Formula  Space group  System  Functional  Result
hexagonal HoFe₃BC  P6₃/mmc  -  DFT-PBEsol  average volume per atom 10.2 Å³ per atom
trigonal MgInVCl₆  P312  (112̄0) surface plane, 12.6 Å film  r2SCAN+rVV10  ionisation energy 6.25 eV
AgAuS2  C2/m  -  SevenNet-0 (machine-learned potential)  formation energy from the elements -0.03 eV per atom
orthorhombic TiSi  Cmmm  zirconium-for-titanium substitution, 1 in 16  DFT-r2SCAN  length of lattice vector a 3.655 Å; unit-cell parameter b 4.221 Å; c-axis lattice parameter 3.805 Å; average bond length at the dopant site (12 nearest neighbors) 2.837 Å; volumetric strain based on volume per atom 1.743 %